Calculated properties

Fe7Si2O12 [C2/c, No. 15] | r2SCAN | total magnetic moment per atom: 1.4 μB per atom
B3AlN3Sb [Pm, No. 6] | optPBE-vdW (remark: doubtful: it includes the strain energy of another functional's geometry) | formation energy per atom: -0.3 eV per atom
Cu2YMnSe4 [I-42m, No. 121] | PBEsol | ρ: 5.207 g/cm^3 | nearest-neighbor distance averaged over all atoms: 2.445 Å | unit cell dimension a: 5.818 Å | lattice parameter c: 11.06 Å | mean bond length between the Y site and its 4 nearest neighbours: 2.731 Å
C11H7N [P2_1, No. 4], at 3 GPa | HSE06+D3 | theoretical electronic band gap: 3.2 eV
ZrTi2MoZn2 [Cmmm, No. 65], -1.5% uniaxial strain along [001] | HSE06 | theoretical electronic band gap: 0.0 eV
Pt4Rh [I4/m] | LDA | density of electronic states g(E) within roughly 0.2 eV on either side of the Fermi level: 1.893 states/eV per atom
LiH2I [P2_1/m, No. 11] | rev-vdW-DF2 (remark: doubtful) | atomic volume: 20 Å³ per atom
AlSb (aluminum antimonide) [Cmcm, No. 63] | PBEsol | formation energy per atom: 0.0 eV per atom [measured: AlSb (cubic, F-43m): formation enthalpy -50.2 kJ/mol (298 K)]
Pt7Co [I4/mmm, No. 139] | LDA (remark: not the ground state; doubtful: it includes the strain energy of another functional's geometry) | formation energy per atom: 0.0 eV per atom
Co2Cu3NiAl6 [Pm], +4.5% uniaxial strain along [001] | PBEsol | theoretical electronic band gap: 0.0 eV
MgCu2-type ScNi2, at 10 GPa | LDA (VWN) | theoretical electronic band gap: 0.0 eV
In4Sn4Bi3Sb [P-43m, No. 215] | PBEsol | formation energy per atom: 0.1 eV per atom
CuNbO3 [P21/c], -1% biaxial strain in the (001) plane | evGW@r²SCAN | threshold energy for strong absorption (10 per micrometer): 2.164 eV | reflectivity at 589 nm: 30.47 % | RI at 589 nm: 3.417 | extinction coefficient k at 589 nm: 0.385 | RI at 193 nm: 2.555 | extinction coefficient k at 193 nm: 1.185
MoFeIrSi [R3m, No. 160] | PBEsol | density of electronic states g(E) within roughly 0.4 eV on either side of the Fermi level: 0.888 states/eV per atom | highest spin moment of any atom: 2.341 μ_B
HgBH5 [C2/c, No. 15] | PBEsol | CBM effective mass: 0.32 m_e
Co3Ag2Cu2 [Cm, No. 8] | EAM (force field) | B_0: 134 GPa
LaYScGaC [Pmmm, No. 47] | r2SCAN | unit cell dimension a: 4.536 Å | unit-cell parameter b: 5.004 Å | lattice parameter c: 15.12 Å | ρ: 5.144 g/cm^3 | nearest-neighbor distance averaged over all atoms: 2.578 Å | distance from scandium to the closest atom in its first coordination shell: 2.268 Å
Au6In5 [C2/m, No. 12], -4.5% uniaxial strain along [100] | r2SCAN | atomic volume: 21 Å³ per atom
Ti2Co3NiSiGe3 [P1] | PBEsol | atomic volume: 13 Å³ per atom
InGe [F-43m, No. 216] | PET-OMat-S (machine-learned potential) (remark: without LO-TO splitting) | highest optical phonon frequency at Γ: 136 1/cm
ordered Ge0.5Si2Sn0.5C2 [I-4, No. 82] | LDA | theoretical electronic band gap: 1.0 eV
LaPt4Al2 [I4/mmm, No. 139] | r2SCAN | formation energy per atom: -1.0 eV per atom
CsAlSe2 [Immm, No. 71], at 8 GPa | LDA | threshold energy for strong absorption (10 per micrometer): 3.316 eV | reflectivity at 589 nm: 22.14 % | RI at 589 nm: 2.778 | extinction coefficient k at 589 nm: 0.000 | RI at 193 nm: 2.443 | extinction coefficient k at 193 nm: 2.266
C4H7BrINTe2 [Cc], -1% uniaxial strain along [001] | HSE06 | atomic volume: 18 Å³ per atom